First-principles data

Task: estimate the r2SCAN+rVV10 result for orthorhombic ScTiSbO6 (space group Pbcn).
Answer: cell volume per atom 11.1 A^3/atom

Q: What does r2SCAN meta-GGA give for hexagonal TiNb3S6 (space group P6322)?
A: The cell volume per atom is 18.2 A^3/atom.

Task: estimate the r2SCAN meta-GGA result for tetragonal Ni5B3 (space group P4/ncc).
Answer: cell volume per atom 8.6 A^3/atom

Task: estimate the r2SCAN meta-GGA result for monoclinic Dy2PdGeO6 (space group P21/c).
Answer: E_form -2.64 eV/atom

Task: estimate the HSE06 hybrid DFT result for rhombohedral Mn3MoO6 (space group R3).
Answer: computed band gap Eg 1.93 eV

Task: estimate the r2SCAN meta-GGA result for orthorhombic GdIrO3 (space group Imma).
Answer: cell volume per atom 13.2 A^3/atom

Task: estimate the r2SCAN meta-GGA result for rhombohedral Hf2Ti6MnB18 (space group R-3m).
Answer: E_form -0.98 eV/atom

Task: estimate the r2SCAN+DMFT at 600 K with a fixed double counting, paramagnetic result for tetragonal Hf2FeRh2Sn2 (space group P-4m2) (double counting: fixed, bands: r2scan, kelvin: 600).
Answer: Eg (DMFT, paramagnetic) 0.0 eV, largest long-time local moment (z component, paramagnetic DMFT) 0.84 Bohr magnetons and largest DMFT instantaneous local moment m_inst along the spin quantisation axis 1.77 Bohr magnetons

Q: What does r2SCAN meta-GGA give for BaPt2O5 (space group P-3m1)?
A: The computed band gap Eg is 1.51 eV.

Q: What does r2SCAN+rVV10 give for orthorhombic Y3CuAs2O2 (space group Cmmm)?
A: The computed band gap Eg is 0.00 eV.

Task: estimate the r2SCAN meta-GGA result for hexagonal Hf3Si5 (space group P-62m).
Answer: cell volume per atom 16.2 A^3/atom

Task: estimate the r2SCAN+rVV10 result for trigonal CoGaNbS4 (space group P-3m1).
Answer: E_form -0.80 eV/atom

Task: estimate the r2SCAN+DMFT on the frontier bands at 600 K with U = 2.4 eV and J = 0.28 eV, paramagnetic result for hexagonal Na2NbSe3 (space group P63/mcm) (u: 2.4, j: 0.28, bands: r2scan, kelvin: 600).
Answer: Eg from paramagnetic frontier-band DMFT 0.0 eV and paramagnetic-state persistent on-site moment (one Cartesian component) from dynamical mean-field theory on the frontier bands 0.9 Bohr magnetons

Q: What does r2SCAN meta-GGA give for triclinic KOsBeH7 (space group P1)?
A: The magnetization M is 0.00 Bohr magnetons per atom.

Task: estimate the r2SCAN meta-GGA result for monoclinic LuIrO4 (space group P21/c).
Answer: density ρ 10.14 g/cc, decomposition energy ΔEd (compound minus competing phases) 17 meV per atom and cohesive energy Ec 5.89 eV/atom

Q: What does r2SCAN meta-GGA give for the (221) facet of cubic ZrTc (space group Pm-3m)?
A: The surface energy per unit area is 2.55 J/m2.

Task: estimate the r2SCAN meta-GGA result for monoclinic SrCrCoPdP3 (space group Pc).
Answer: largest local moment 2.44 Bohr magnetons

Task: estimate the r2SCAN meta-GGA result for monoclinic Ta3WMo (space group C2/m).
Answer: E_form -0.14 eV/atom

Q: What does r2SCAN+U+rVV10 give for monoclinic MnFe6Sc4GaO18 (space group P21/c)?
A: The E_form is -2.46 eV/atom.

Q: What does r2SCAN meta-GGA give for rhombohedral MgSi2C2O (space group R3m)?
A: The cell volume per atom is 10.2 A^3/atom.

Q: What does r2SCAN meta-GGA give for rhombohedral Co4NiIr5 (space group R3m)?
A: The cell volume per atom is 12.8 A^3/atom.

Q: What does r2SCAN meta-GGA give for the (20-23) surface of VN (space group P63/mmc)?
A: The surface energy per unit area is 2.58 J/m2.

Q: What does r2SCAN+DMFT on the frontier bands at 600 K give for orthorhombic CaTi2O4 (space group Cmcm)?
A: The instantaneous m_loc along one axis (DMFT, frontier bands) is 0.98 Bohr magnetons.

Task: estimate the r2SCAN meta-GGA result for orthorhombic SrCu3O3 (space group Amm2).
Answer: cell volume per atom 15.6 A^3/atom